Calculated properties

Cu2ZnGeS2Se2 in Pmn21, (110) surface, 10.0 Å film / WC / electron affinity 4.07 eV
perovskite-type CdGeO3, (100)-oriented surface, 10.6 Å thick film / mTASK / electron affinity 3.03 eV
PdCrO4 in I4_1md, (110)-oriented surface, 8.9 Å thick film / HSE06 (remark: doubtful) / electron affinity 6.63 eV
SrTeF6 in C2/m, (100)-oriented surface, 4.5 Å thick film / TASK / electron affinity 1.45 eV
CaBi2F8, (100) film, thickness ≈ 8 Å, indices referred to the ordered cell, Cl substituted for the outermost F / LDA / electron affinity 5.21 eV
Ta2S3 in P2_1/m, (110)-oriented surface, 8.6 Å thick film / r²SCAN+SOC / electron affinity 3.14 eV
V3PO7 in R3m, (11-20) surface, 8.0 Å film / HISS / electron affinity 3.01 eV
ordered Cd0.2Hg0.8Se0.2Te0.8 in Imm2, (010)-oriented surface, 4.6 Å thick film / LDA / electron affinity 4.24 eV
MnCoO4 in Imma, (110)-oriented surface, 8.0 Å thick film / r²SCAN+rVV10 (remark: doubtful: the run may have ended in a false, metastable or unconverged electronic or spin state) / electron affinity 6.52 eV
ordered HfS1.5Se0.5, v_Se^{×} center (site 2 of 2) in a sheet, 36-atom supercell / HSE06 / electron affinity 4.68 eV
SnTaNbO6 in Cm, (010)-oriented surface, 7.7 Å thick film / PBEsol / electron affinity 3.77 eV
Sc2S3 in Fddd, (001)-oriented surface, 16.4 Å thick film / PBEsol / electron affinity 4.41 eV
CsCdAs, (100) film, thickness ≈ 9 Å, indices referred to the ordered cell, P substituted for the outermost As / LDA / electron affinity 2.27 eV
Hf2Pt2InSb in I-42d, (110) surface, 4.5 Å film / HSEsol / electron affinity 3.93 eV
GaPbIO6 in P312, (11-20)-oriented surface, 10.3 Å thick film / r²SCAN+rVV10 / electron affinity 5.03 eV
1T-HfS2 in P-3m1, sheet, N = 3 layers / PBE0@PBE / electron affinity 4.47 eV
W2S3Te in C2/m, sheet, 1 layer / HISS (remark: doubtful) / electron affinity 4.25 eV
SnO2 in Pnma, (001)-oriented surface, 11.3 Å thick film / PBEsol+D3 / electron affinity 6.52 eV [lab value: SnO2 (P42/mnm): electron affinity = 4.8 eV]
ordered Cd0.25Zn0.75S0.75Se0.25 in Cm, (010)-oriented surface, 7.8 Å thick film / N12-SX / electron affinity 3.17 eV
AgBi2Se3Cl in P2_1/m, (010)-oriented surface, 6.1 Å thick film / PBEsol / electron affinity 4.15 eV
RbBa2TaO5 in Immm, (100)-oriented surface, 4.0 Å thick film / PBEsol / electron affinity 1.26 eV
PdNiF6 in R-3, (11-20) surface, 12.3 Å film / r²SCAN+rVV10 / electron affinity 7.67 eV
ZrSnS4 in Imma, (110)-oriented surface, 5.1 Å thick film / r2SCAN / electron affinity 4.66 eV
ordered PtS0.5SeTe0.5 in P2_1, sheet, 1 ML / r²SCAN+rVV10 (remark: doubtful) / electron affinity 4.02 eV